Simulation summary

At the revPBE level, the Al-In compound AlIn in P4/mmm shows a volume of 22.8 Å³ per atom.
According to vdW-DF-C09, the cadmium zinc telluride CdZnTe₂ in Cm has a volume of 30.8 Å³ per atom.
At the MACE-MPA-0 (machine-learned potential) level, the Pt-Ni-Al compound PtNiAl₃ in P3m1 shows a volume of 15.1 Å³ per atom.
At the DFT (PBE) level, the tin bismuth selenide SnBi₂Se₃ in Immm shows a volume of 28.4 Å³ per atom.
According to SevenNet-0 (machine-learned potential), the indium aluminum gallium oxide InAl₂GaO₆ in Cm has a volume of 11.3 Å³ per atom.
According to PBE+SOC, Cu4Br3Cl in P-43m has a volume of 22.5 Å³ per atom.
According to DFT (PBE), Ta₂VCN₂ in P3m1 has a volume of 10.5 Å³ per atom.
At the SevenNet-0 (machine-learned potential) level, the scandium aluminum indium nitride Sc₃AlInN₅ in Cm shows a volume of 11.2 Å³ per atom.
At the DFT (PBEsol) level, Zr₂In₂CN₃ in P4/mmm shows a volume of 12.6 Å³ per atom.
According to DFT (PBEsol), Sn₃CSi₁₂ in P3m1 has a volume of 20.7 Å³ per atom.
At the PBE+D3(BJ) level, InGaSSe in R3m shows a volume of 25.3 Å³ per atom.
According to DFT (PBE), the calcium lead titanium oxide CaPbTi₂O₆ in I4̄2m has a volume of 12.0 Å³ per atom.